PBEsol run on Hf3VC2As2 in P3m1, neutral hafnium vacancy (site 1 of 3), 32-atom cell, chemical potentials of the pure elements finished: defect formation energy = 5.26 eV
r²SCAN+SOC run on Ca3Pd4Sn2 in C2/m, (010) slab, thickness t = 6.8 Å (remark: doubtful: it includes the strain energy of another functional's geometry) finished: surface energy γ = 1.04 J/m2
TASK run on MgAuSb, film with its surfaces parallel to the (110) planes, approximately 11 Å thick, indexed in the unit cell of the ordered structure finished: theoretical band gap = 0.00 eV
PBEsol run on CuTe2Se2 in P-1, neutral Se-on-Te antisite, 30-atom cell finished: average outward displacement of the defect's nearest neighbors = -0.039 Å, largest atomic shift in the host crystal = 0.168 Å
HSE06 run on Sr2Ca2SbBiO in I4mm, (100) slab, thickness t = 11.9 Å (remark: doubtful) finished: work function Φ = 3.16 eV
HSE06 run on FePd2Cu in I4/mmm, (100) slab, thickness t = 9.7 Å finished: theoretical band gap = 0.00 eV
r2SCAN run on NbMoCo8Al2 in P3m1, neutral Mo-on-Al antisite (next to 3 Al, 12 Co and 1 Mo), 36-atom cell finished: DOS near EF (about ±0.4 eV) = 0.955 states/eV per atom, spin polarization near the Fermi level = -39.82 %, highest spin moment of any atom = 1.840 Bohr magnetons
r2SCAN run on HgZn4S5 in I-4, neutral S vacancy (next to 1 Hg and 3 Zn), 30-atom cell finished: theoretical largest gap near EF = 2.415 eV, theoretical HOMO-LUMO energy gap ΔEHL = 2.415 eV
PBEsol run on Cu2SiTe3 in Cc, (010) slab, thickness t = 18.7 Å (remark: doubtful) finished: work function Φ = 4.79 eV
r²SCAN-L run on Sc3Ir3BGe2 in P31m, neutral native boron interstitial, 27-atom cell, chemical potentials of the pure elements (remark: doubtful: it includes the strain energy of another functional's geometry) finished: defect formation energy = 0.68 eV
MACE-MPA-0 (machine-learned potential) run on BeCdHgS3 in P3m1 (remark: without LO-TO splitting) finished: highest phonon wavenumber at q = 0 (without LO–TO splitting) = 565 cm⁻¹
HSE06 run on GaNbO4 (gallium niobate) in Pnc2, (010) slab, thickness t = 9.3 Å finished: E_vac − E_CBM = 5.03 eV